Calculated properties

bare Ru(0001), reaction Cl* + SiH3* → SiH3Cl (ligand's removal by a reducing agent's fragment; following SiH3Cl → SiH3* + Cl*; the grafted Si is bonded to three Ru of the surface), 1.01 nm² cell by rev-vdW-DF2//r2SCAN+rVV10 (remark: not checked against measurements; other bonds change too) -> reaction energy with products at infinite separation 3.51 eV, E_rxn, adsorbed final state, no desorption 0.49 eV, energy required to desorb the gaseous product 3.02 eV
bond scission of adsorbed AlHF that gives AlH* and F* on molybdenum (110) by rev-vdW-DF2 (remark: this method puts whole depositions too far uphill) -> reaction energy with each species adsorbed separately 0.71 eV